First-principles data

| Formula | Symmetry | System | Theory | Remark | Result |
|---|---|---|---|---|---|
| wurtzite zinc oxide | P6_3mc, No. 186 | Ag–Li complex (Ag_Zn–Li_Zn), charge -1, spin 1/2, about Cs symmetry, nucleus: O with 3 Zn at 1.93 to 1.97 Å and 1 Ag at 2.09 Å, 2.09 Å from the atom with the most spin | HSE | - | local p-channel spin population (PAW-sphere projection) 0.082 electrons |
| wurtzite aluminum nitride | P6_3mc, No. 186 | C–Mg complex (C_N–Mg_Al), charge -1, spin 1/2, about C3v symmetry, nucleus: Al with 4 N at 1.90 to 1.93 Å, 2.82 Å from the atom with the most spin | r2SCAN on HSE06 geometries | the isotropic part lacks core polarization | a_iso(²⁷Al) -3.29 MHz; ²⁷Al dipolar hyperfine coupling b (A_∥ = a_iso + 2b) 0.40 MHz |
| Ni(CH2CHCH2)2 + CH3SH → Ni(CH2CHCH2)(CH3S) + CH3CHCH2 TS (protolysis, gas phase) | - | along the singlet reaction coordinate | ωB97X-D3(BJ) | - | breaking Ni–C bond length 2.06 Å; Ni-C Mayer bond order (breaking bond) 0.75; breaking H–S bond length 1.58 Å; H-S Mayer bond order (breaking bond) 0.53; r_Ni–S (forming bond) 2.19 Å; Ni–S Mayer bond order (forming bond) 0.69 |
| a-InGaZnO (In:Ga:Zn = 3:1:1) | - | In atom (bonded to 6 O; 3.42 Å from the defect) at an O vacancy holding two H (charge 0; as two H on metals; the missing O was bonded to 1 In and 2 Ga; nearest metals Ga at 2.0 Å, Ga at 2.2 Å, In at 2.7 Å, In at 3.4 Å and In at 3.6 Å) | r²SCAN | not checked against measurements; a learned potential made the glass; with the core hole its sign may differ | initial-state ΔBE(In 1s) vs. the In mean in the defect-free film 0.04 eV; initial-state ΔBE(In 1s) vs. the same atom without the defect 0.08 eV |
| reaction Mo(CH2CHCH2)Cp(CO)2* → MoCp(CO)2* + CH2CHCH2* on Mo(110) precovered with 4.6 NH per nm² | - | 1.75 nm² surface supercell | RPBE//rev-vdW-DF2 | the barrier may be too high, as the path starts above the reactants' lowest state; the saddle has no imaginary mode on a rigid slab; the clean surface's value is doubtful | transition-state destabilization relative to the clean surface, both energies referenced to the gas (positive = less stable) 0.86 eV |
| the gas-phase ion-pair formation e⁻ + Pt(OH)(hfac) → Pt(hfac)⁺ + OH⁻ + e⁻ | - | hfac: hexafluoroacetylacetonato | r2SCAN-D4//ωB97X-D3(BJ) | not checked against measurements | 0 K thermochemical threshold energy 9.99 eV |
| single adatom of Pd at a step of type A (square microfacet) on Co(0001) | - | - | transition-state theory on r2SCAN+rVV10 with RPBE's prefactor | this method missed its lab check on barriers | single-path rate of adatom descent at the step via the hopping mechanism at 25 °C 8.2 s⁻¹; single-path rate of adatom descent at the step via the hopping mechanism at 100 °C 1600 s⁻¹; single-path rate of adatom descent at the step via the hopping mechanism at 250 °C 620000 s⁻¹; single-path rate of adatom descent at the step via the hopping mechanism at 400 °C 1.7e+07 s⁻¹ |
| amorphous SiO2 with 1.4 free OH groups per square nanometre | - | ligand transfer O* + CH3COCl → O-CO(CH3)* + Cl*, which hands Cl to a top Si atom (originally bonded to 4 O), surface unit cell of 1.45 nm² | transition-state theory on r2SCAN+rVV10 | not checked against measurements; a higher saddle may lie on the way; a lower path may exist; one patch of a glass that a learned potential made; the barrier may be largely the molecule's release from another site; the site is in a strained three-membered ring; the surface is metastable, as it has a lower form | log10 of the pseudo-first-order rate constant in s⁻¹ per free site, from the gas at 1 Torr and 150 °C -9.5; log10 of the pseudo-first-order rate constant in s⁻¹ per free site, from the gas at 1 Torr and 250 °C -7.7; log10 of the pseudo-first-order rate constant in s⁻¹ per free site, from the gas at 1 Torr and 350 °C -6.4; log10 of the unimolecular rate constant in s⁻¹ at 150 °C, adsorbed state to transition state -7.1; log10 of the unimolecular rate constant in s⁻¹ at 250 °C, adsorbed state to transition state -3.2; log10 of the unimolecular rate constant in s⁻¹ at 350 °C, adsorbed state to transition state -0.6 |
| 3C-SiC | F-43m | B on Si's site next to P on Si's site, 3C polytype, charge 0, Cs symmetry, atom: the defect's P, with 4 C as neighbours | r²SCAN | - | Einstein wavenumber ν̃_E in the stiffest direction with the remaining atoms held fixed 514 cm⁻¹; middle principal Einstein frequency of the atom with the rest of the lattice held fixed 513 cm⁻¹; Einstein wavenumber along the softest principal axis (all other atoms fixed) 499 cm⁻¹ |
| *HCHO → *CH2 + *O on PF3*-precovered Ir(111), 2.9 PF3* nm⁻² | - | 1.03 nm² surface supercell | rev-vdW-DF2 | this method missed its lab check on clean surfaces' barriers | forward barrier E_a,fwd, referenced to the adsorbed reactant 1.03 eV; transition-state destabilization relative to the clean surface, both energies referenced to the gas (positive = less stable) 0.05 eV |
| a-In-Ga-O (cation ratio In:Ga = 1:2) | - | O atom (bonded to 1 In and 2 Ga at 1.82 to 2.14 Å), sample 4, generated by quenching, no defect introduced | LAK on r2SCAN geometries | such values missed their lab check; a learned potential made the glass | C_Q(¹⁷O) 5.49 MHz |
| zinc blende gallium phosphide | F-43m, No. 216 | Pd incorporated on the Ga sublattice (Pd_Ga), charge 0, spin 3/2, about Td symmetry, nucleus: Ga with 4 P at 2.36 Å, 5.45 Å from the atom with the most spin, mean of 6 alike | PBEsol on HSE06 geometries | the ground state is unsure | atomic spin population (Voronoi partitioning) 0.001 electrons |
| tetragonal barium titanate | P4mm, No. 99 | Pt at an interstitial site (Pt_i) | HSE | the perfect host is probably unstable at 0 K; a lower state may be missing; a further charge may be stable; a charge may not be stable; this method missed its lab check | most positive thermodynamically stable charge state 4 e |
| rutile germanium dioxide | - | F–vacancy complex (F_O–V_O), charge 0, spin 1/2, about C2v symmetry, nucleus: Ge with 4 O at 1.87 to 1.99 Å, with the most spin, mean of 2 alike | HSE | the isotropic part lacks core polarization | isotropic hyperfine coupling A_iso of the ⁷³Ge nucleus -835 MHz; anisotropic ⁷³Ge hyperfine coupling constant b (A∥ = a + 2b) -4.46 MHz |
| pyridine adsorbed on bare amorphous Al2O3 | - | adsorbed without dissociation, 0.90/nm² | r2SCAN+rVV10 | one small patch, and a learned potential made the glass; a bond of the surface opens | net atoms-in-molecules (Bader) charge on the adsorbate 0.03 e; adsorbate-induced shift of the vacuum level -1.66 eV |
| orthorhombic (Pca2_1) Hf0.5Zr0.5O2(001) ferroelectric capacitor with W(110) electrodes at zero bias | - | 8 cation monolayers, chemically ordered alloy, epitaxially strained bcc W, ideal abrupt monodomain, nonpolar reference cubic fluorite, Mo substituted for the electrode metal in the plane next to the film at the top interface, P pointing into the top interface | PBEsol with a finer k-mesh on r2SCAN+rVV10 geometries | the same calculation in HSE06 missed its lab check | electron barrier Φ_e at the interface with negative bound polarization charge 1.29 eV; φ_Bn at the interface where P points from the film into the electrode 1.39 eV; hole SBH at the interface on the tail side of the polarization vector 2.77 eV; p-type SBH (polarization into the interface) 2.66 eV |